Calculated properties

1. Sr3Sc2(SeO3)6 (space group #167): r²SCAN volume 15.9 Å³/atom
2. AgPSe3F6 (space group #12): r2SCAN+rVV10 zz component of the P electric-field-gradient tensor in its principal axis system -0.29 ×10²¹ V/m², ηQ(P) 0.05
3. Na4TeO5 (space group #2): r²SCAN elastic stiffness constant C11 153 GPa, elastic stiffness constant C12 22.2 GPa, elastic stiffness constant C13 31.8 GPa, elastic stiffness constant C22 128 GPa, elastic stiffness constant C23 30.7 GPa, elastic stiffness constant C33 146 GPa
4. Ba2Sc2Bi2S (space group #139): r2SCAN+rVV10 zz component of the Ba electric-field-gradient tensor in its principal axis system -4.03 ×10²¹ V/m², ηQ(Ba) 0.00, modulus of the barium nuclear quadrupole coupling e²Qq/h 23.0 MHz, highest ν_NQR(Ba) 11.5 MHz, zz component of the Sc electric-field-gradient tensor in its principal axis system -5.43 ×10²¹ V/m², ηQ(Sc) 0.42
5. CaPt2GaGe (space group #129): r²SCAN Fermi-level DOS projected onto Ca 3d orbitals (per eV per Ca atom) 0.39, Fermi-level DOS projected onto Pt 5d orbitals (per eV per Pt atom) 0.50, Fermi-level DOS projected onto Ga 4s orbitals (per eV per Ga atom) 0.054, Fermi-level DOS projected onto Ga 4p orbitals (per eV per Ga atom) 0.53, Fermi-level DOS projected onto Ge 4s orbitals (per eV per Ge atom) 0.046, Fermi-level DOS projected onto Ge 4p orbitals (per eV per Ge atom) 0.52
6. PrZnSn (space group P63/mmc): r²SCAN L* 75, a* value 3, b* -2, chroma C* 3
7. AmI2·2H2O (space group #15): r²SCAN Am magnetic moment 6.49 μB
8. YWO4Br (space group P-1): r²SCAN hydrostatic pressure coefficient of the energy gap -28.4 meV/GPa, calculated dE_g/d ln V 1.52 eV, calculated derivative of the smallest direct gap with respect to ln V 1.61 eV, inverse volume compressibility 53.5 GPa
9. CaPtAgGa2 (space group P4/nmm): r²SCAN volume 19.6 Å³/atom
10. C6H6IKO4S (space group #14): r2SCAN+rVV10 calculated minimum direct band gap 3.95 eV, calculated band gap with SOC 3.83 eV
11. Cs2CrRhS4 (space group #15): r2SCAN+rVV10 VB1–VB2 splitting in the spin channel of the VBM 0.00 eV
12. Ca2YMg3 (space group #123): r²SCAN Fermi-level DOS projected onto Ca 3d orbitals (per eV per Ca atom) 0.76, Fermi-level DOS projected onto Y 4d orbitals (per eV per Y atom) 1.22
13. RbAg2Hg2F7 (space group #71): HSE06 calculated minimum direct band gap 2.34 eV, calculated band gap with SOC 1.44 eV, calculated direct band gap with SOC 2.23 eV
14. Fe5Al4 (space group I4/mmm): r²SCAN interband part of Im ε(ω) at a photon energy of 0.5 eV 68, interband part of Im ε(ω) at a photon energy of 0.75 eV 61, interband part of Im ε(ω) at a photon energy of 1 eV 31, interband part of Im ε(ω) at a photon energy of 1.25 eV 28, interband part of Im ε(ω) at a photon energy of 1.5 eV 19, interband part of Im ε(ω) at a photon energy of 2 eV 15
15. NpPS4 (space group #142): r²SCAN largest sphere-integrated spin magnetisation 3.76 μB, avg. spin splitting (VBM − 1 eV to VBM) 0.003 eV, splitting between spin-up and spin-down bands averaged over the bottom 1 eV of empty states 0.013 eV
16. LaZn2Si2 (space group #139): r²SCAN number of 3p electrons per silicon atom in filled states 3.4, occupied Si 3p band center relative to the Fermi level -3.66 eV